With GAM, we obtain for Y6Ir4AgAu (space group I4/mmm, tetragonal) (at the lattice parameters of Y6Cu4AgAu) a D(E) averaged from about 0.4 eV below to about 0.4 eV above EF of 0.674 states/eV per atom.
With r2SCAN, we obtain for Nb3W4Mo (space group I4/mmm, tetragonal) a D(E) averaged from about 0.4 eV below to about 0.4 eV above EF of 0.515 states/eV per atom.
With PBEsol, we obtain for W6Ru7 (space group R-3m) a D(E) averaged from about 0.4 eV below to about 0.4 eV above EF of 1.000 states/eV per atom, a Hill-averaged shear modulus GH of 43.02 GPa, an aggregate Young's modulus Y (VRH) of 123.7 GPa, a C11 of 409.5 GPa, a C12 of 353.3 GPa and a C13 of 218.6 GPa.
With PBEsol, we obtain for Ba4Hf3Te10 (space group I4/mmm, tetragonal) a D(E) averaged from about 0.4 eV below to about 0.4 eV above EF of 0.201 states/eV per atom.